r2SCAN+rVV10 run on Cr1 O3 (space group Ama2) finished: compression modulus = 23 GPa
r2SCAN+rVV10 run on La1 Rh6 Sb4 (space group P-6m2) finished: compression modulus = 170 GPa
r2SCAN meta-GGA run on Cu3 O6 Sc1 (space group Cmmm) finished: compression modulus = 194 GPa
r2SCAN meta-GGA run on cubic BaNbO3 finished: compression modulus = 185 GPa
r2SCAN meta-GGA run on tetragonal WSi2 (space group I4/mmm) finished: compression modulus = 235 GPa [measured: bulk modulus = 222 GPa]
r2SCAN meta-GGA run on As2 Ca1 Zn2 (space group P-3m1) finished: compression modulus = 65 GPa
r2SCAN meta-GGA run on Eu1 O1 Sb2 Ti2 (space group P4/mmm) finished: compression modulus = 71 GPa
r2SCAN meta-GGA run on Hf1 N5 Sc5 (space group C2/m) finished: compression modulus = 193 GPa
r2SCAN meta-GGA run on Al1 P1 Si1 (space group R3m) finished: compression modulus = 91 GPa
r2SCAN+rVV10 run on Ba1 Cd1 F1 Sb1 (space group P4/nmm) finished: compression modulus = 46 GPa
r2SCAN meta-GGA run on Cu1 Ga1 Mg1 (space group Amm2) finished: compression modulus = 87 GPa
r2SCAN meta-GGA run on ordered NiGe0.125Si0.875 (space group P-1) finished: compression modulus = 176 GPa
r2SCAN meta-GGA run on Al1 Fe1 Sc1 (space group Amm2) finished: compression modulus = 103 GPa
r2SCAN+rVV10 run on hexagonal ZnTiO3 finished: compression modulus = 200 GPa
r2SCAN meta-GGA run on ordered Sn0.25Ge0.75 (space group P-4m2) finished: compression modulus = 61 GPa
r2SCAN meta-GGA run on Hf1 Mo1 P1 (space group P-62m) finished: compression modulus = 216 GPa
r2SCAN meta-GGA run on Cd1 Hf1 Zn4 (space group F-43m), treated as non-magnetic finished: compression modulus = 101 GPa
r2SCAN meta-GGA run on In2Ge2O7 (space group Fd-3m) finished: compression modulus = 229 GPa
r2SCAN meta-GGA run on rock-salt ThN (space group Fm-3m) finished: compression modulus = 186 GPa [measured: bulk modulus = 175 GPa (NaCl-type, synchrotron XRD)]
r2SCAN meta-GGA run on Cr1 N2 Ti1 (space group R-3m) finished: compression modulus = 280 GPa
r2SCAN meta-GGA run on Ge1 Ir1 Zr1 (space group Pnma) finished: compression modulus = 200 GPa
r2SCAN meta-GGA run on double perovskite Gd2ZnTiO6 finished: compression modulus = 183 GPa
r2SCAN meta-GGA run on Cu1 Ge1 P1 Se1 (space group Pca21) finished: compression modulus = 77 GPa
r2SCAN meta-GGA run on YAlTe3 (space group Pnma) finished: compression modulus = 25 GPa
r2SCAN meta-GGA run on Al1 Er6 Pd2 (space group Immm) finished: compression modulus = 66 GPa
r2SCAN meta-GGA run on Cd3 Rh2 Y3 (space group P-62m) finished: compression modulus = 81 GPa
r2SCAN meta-GGA run on Al5 Cu1 Mo2 (space group P4/mmm) finished: compression modulus = 158 GPa
r2SCAN+rVV10 run on hexagonal graphite (C) finished: compression modulus = 165 GPa [measured: bulk modulus = 34.8 GPa (graphite)]
r2SCAN meta-GGA run on Al5 Rh4 Ta1 (space group P4/mmm) finished: compression modulus = 202 GPa
r2SCAN+rVV10 run on La1 Rb1 S2 (space group R-3m) finished: compression modulus = 42 GPa
r2SCAN meta-GGA run on Co4 Ge1 Mn3 (space group I4/mmm) finished: compression modulus = 206 GPa
r2SCAN+rVV10 run on ordered MgTe0.5Se0.5 (space group R3m) finished: compression modulus = 43 GPa